Simulation summary

At the one-shot HSE06 on r²SCAN+rVV10 orbitals and geometries level, a freestanding (011)-oriented antipolar Pbca Hf<sub>0.5</sub>Zr<sub>0.5</sub>O<sub>2</sub> thin film with a thickness of 8 cation layers (indexed on a 10.0 × 5.2 × 5.1 Å cell, Hf and Zr in alternate planes, with 3 H2O taken up on each face per 73 Å² cell) (remark: the same calculation in r2SCAN+rVV10 missed its lab check) shows a surface energy γ (mean of both faces, relative to the crystal and free H2O at 0 K) of 0.48 J/m2 and an integral adsorption energy per H<sub>2</sub>O, starting from the uncovered film (negative for exothermic uptake) of -1.835 eV.